Simulation summary

Crystal  Case  Method  Remark  Result
hydroxylated α-cristobalite SiO2(101) (single silanols, 4.9 OH/nm²)  reaction Zn-O-H* + AlMe3 → Zn-O-AlMe2* + CH4 (next cycle's ligand exchange; following O-H* + ZnMe2 → O-ZnMe* + CH4 and then O-ZnMe* + H2O → O-Zn(OH)* + CH4; the grafted Zn is bonded to one O and one OH of the surface), periodic cell with a 1.63 nm² cross section  HSE06-D3(BJ)//r²SCAN+rVV10  not checked against measurements  adsorption energy before reaction (negative if bound) -1.81 eV; reaction energy (from the separated reactants to the separated products) -2.08 eV; reaction energy (from the separated reactants to the adsorbed products, before desorption) -1.99 eV
bare Ti(0001)  etch step CH3Cl(g) → CH3 (on 3 Ti) + Cl (on 3 Ti) (CH3Cl breaking its C-Cl bond), 1.19 nm² cell  r²SCAN+rVV10  not checked against measurements; r2SCAN+rVV10's magnetism here may be an artefact  adsorption energy before reaction (negative if bound) -0.53 eV; reaction energy (from the separated reactants to the product) -4.41 eV
otherwise uncovered (110) surface of InP  reaction AsH2C(CH3)3(g) + Cl* → AsHC(CH3)3* + HCl(g) (exchange with a surface group; the molecule's H atom bonds to the surface group's Cl atom, and the rest of the molecule stays on the surface) at a surface In atom, H on an adjacent P, 1.47 nm² surface cell  rev-vdW-DF2//r²SCAN+rVV10  not checked against measurements  adsorption energy before reaction (negative if bound) -0.89 eV; reaction energy (from the separated reactants to the separated products) 0.62 eV
fluorinated wurtzite ZnO(10-10), with 11.9 F per nm²  ligand transfer F* + MoO2Cl2 → Cl* + MoO2FCl, which hands Cl to a top Zn atom (originally bonded to 4 F and 1 O), 1.34 nm² cell  HSE06-D3(BJ)//r²SCAN+rVV10  not checked against measurements; other bonds change too; the surface is metastable, as it has a lower form  adsorption energy before reaction (negative if bound) -0.92 eV; reaction energy (from the separated reactants to the separated products) -0.52 eV; reaction energy (from the separated reactants to the adsorbed products, before desorption) -0.51 eV
otherwise chlorine-covered germanium (001)-(2×1) surface  reaction C2H4(g) → C2H4* (addition to dangling bonds; one C atom bonds to each site) at the two atoms of one dimer (bare Ge and bare Ge), 2.56 nm² slab cell  HSE06-D3(BJ)//r²SCAN+rVV10  not checked against measurements  adsorption energy before reaction (negative if bound) -1.11 eV; reaction energy (from the separated reactants to the product) -1.78 eV
hydrogen-terminated silicon (111) with one Si-H bond per top-layer atom  etch step (*Si)3SiH + NF2(g) → (*Si)3Si• + NHF2(g) (NF2• taking H), periodic slab with a lateral area of 1.15 nm²  HSE06-D3(BJ)//r²SCAN+rVV10 with a ωB97M-V cluster correction  not checked against measurements  adsorption energy before reaction (negative if bound) -0.10 eV; reaction energy (from the separated reactants to the separated products) 0.15 eV; reaction energy (from the separated reactants to the adsorbed products, before desorption) -0.01 eV; desorption energy of the gaseous product 0.16 eV
clean (110)-oriented GaAs surface  reaction AsH3(g) → AsH2* + H* (dissociative adsorption; AsH2 goes to the Ga atom and H to the Bi atom) at two bonded surface atoms (bare Ga and bare Bi), 1.35 nm² slab cell  rev-vdW-DF2//r²SCAN+rVV10  not checked against measurements  adsorption energy before reaction (negative if bound) -0.48 eV; reaction energy (from the separated reactants to the product) 0.01 eV
clean GaAs(110), strained by −1.5% in its plane  reaction Ga(CH3)3(g) → Ga(CH3)2* + CH3* (dissociative adsorption; Ga(CH3)2 goes to the As atom and CH3 to the Ga atom) at two bonded surface atoms (bare Ga and bare As), 1.31 nm² cell  ωB97M-V//r²SCAN+rVV10  not checked against measurements  adsorption energy before reaction (negative if bound) -0.96 eV; reaction energy (from the separated reactants to the product) -1.44 eV
hydroxylated bixbyite In2O3(111) surface with a bridging OH density of 3.4 nm⁻²  reaction O-H* + Ti(OiPr)4 → O-Ti(OiPr)3* + iPrOH (first ligand exchange), 1.78 nm² slab cell  rev-vdW-DF2//r²SCAN+rVV10  not checked against measurements; a more strongly bound state lies off this path  adsorption energy before reaction (negative if bound) -1.77 eV
H-covered GaN(000-1)  reaction GeH4(g) + H* → GeH3* + H2(g) (exchange with a surface group; the molecule's Ge atom gives one of its own H atoms to the leaving group, and takes the surface's) at a surface N atom, H on three top atoms in four, 1.05 nm² cell  RPBE//r²SCAN+rVV10  not checked against measurements  adsorption energy before reaction (negative if bound) 0.09 eV; reaction energy (from the separated reactants to the separated products) 0.54 eV; reaction energy (from the separated reactants to the adsorbed products, before desorption) 0.53 eV; desorption energy of the gaseous product 0.00 eV
(-111) surface of monoclinic HfO2, hydroxylated with 2.3 terminal and 2.3 bridging OH per nm²  reaction O-H* + NbCl5 → O-NbCl4* + HCl (first ligand exchange), periodic cell with a 1.31 nm² cross section  RPBE//r²SCAN+rVV10  not checked against measurements; includes a rearrangement of the surface; other bonds change too  adsorption energy before reaction (negative if bound) -1.02 eV
otherwise H-covered Ge(001)-2×1  reaction Ge2H6(g) → GeH3* + GeH3* (dissociative adsorption; GeH3 goes to the Ge atom and GeH3 to the Ga atom) at the two atoms of one dimer (bare Ge and bare Ga), 2.56 nm² cell  rev-vdW-DF2//r²SCAN+rVV10  not checked against measurements  adsorption energy before reaction (negative if bound) -0.47 eV; reaction energy (from the separated reactants to the product) -1.22 eV
(10-10)-oriented AlN functionalized with a single NH2 at every surface Al site and a single H at every surface N site  reaction N-H* + Si2Cl6 → N-Si(SiCl3)Cl2* + HCl (first ligand exchange; SiCl3 = trichlorosilyl), periodic cell with a 0.93 nm² cross section  RPBE//r²SCAN+rVV10  not checked against measurements  adsorption energy before reaction (negative if bound) 0.61 eV; reaction energy (from the separated reactants to the separated products) 0.68 eV; reaction energy (from the separated reactants to the separated products, at the best site found) 0.63 eV; reaction energy (from the separated reactants to the adsorbed products, before desorption) -0.07 eV; desorption energy of the gaseous product 0.75 eV
β-Si3N4(0001) with 6.0 surface NH2 and 6.0 surface NH species per square nanometre  reaction Co(CO)3(NO) → Co(CO)2(NO)* + CO (neutral ligand's displacement), 1.50 nm² slab cell  rev-vdW-DF2//r²SCAN+rVV10  not checked against measurements  adsorption energy before reaction (negative if bound) -0.33 eV; reaction energy (from the separated reactants to the separated products) 0.35 eV; reaction energy (from the separated reactants to the adsorbed products, before desorption) 0.15 eV; desorption energy of the gaseous product 0.21 eV
otherwise clean InAs(001) with the β2(2×4) reconstruction  reaction PH3(g) + CH3* → PH2* + CH4(g) (exchange with a surface group; the molecule's H atom bonds to the surface group's C atom, and the rest of the molecule stays on the surface) at a surface In atom at the trench's edge, H on an adjacent As, 2.96 nm² surface cell  RPBE//r²SCAN+rVV10  not checked against measurements  adsorption energy before reaction (negative if bound) -0.08 eV; reaction energy (from the separated reactants to the separated products) -0.41 eV; reaction energy (from the separated reactants to the separated products, at the best site found) -0.82 eV; reaction energy (from the separated reactants to the adsorbed products, before desorption) -0.28 eV; desorption energy of the gaseous product -0.13 eV
fluorinated TiO2 anatase (101), 5.2 terminal and 5.2 bridging F atoms per nm²  etch step *TiF2 + HCl(g) → *TiF2-Cl + H (on 1 O) (HCl splitting its H-Cl bond), periodic slab with a lateral area of 1.16 nm²  HSE06-D3(BJ)//r²SCAN+rVV10  not checked against measurements  adsorption energy before reaction (negative if bound) -0.21 eV; reaction energy (from the separated reactants to the product) 1.24 eV; energy of the same dissociation (from the separated reactants to its lowest product found, which may be bonded otherwise than in the equation) 0.90 eV
bare Ge(001)-2×1 surface  reaction SiH3CH3(g) → SiH2CH3* + H* (dissociative adsorption; SiH2CH3 goes to the P atom and H to the Ge atom) at the two atoms of one dimer (bare Ge and bare P), 2.56 nm² slab cell  HSE06-D3(BJ)//r²SCAN+rVV10  not checked against measurements; its electronic state is in doubt  adsorption energy before reaction (negative if bound) -0.55 eV; reaction energy (from the separated reactants to the product) -1.63 eV
otherwise hydrogen-covered germanium (001)-(2×1) surface  reaction Ge2H6(g) → Ge2H5* + H* (dissociative adsorption; Ge2H5 goes to the Ge atom and H to the Sn atom) at the two atoms of one dimer (bare Ge and bare Sn), 2.56 nm² slab cell  HSE06-D3(BJ)//r²SCAN+rVV10 with a ωB97M-V cluster correction  not checked against measurements  adsorption energy before reaction (negative if bound) -0.67 eV; reaction energy (from the separated reactants to the product) -1.68 eV